crystal; symmetry; method; energy of mixing from Cu2ZnGeS2Te2 and Cu2ZnSiS2Te2 in the Fmm2 structure [meV/atom]
orthorhombic Cu₄Zn₂SiGeS₄Te₄; Amm2, #38; PBEsol; 0.923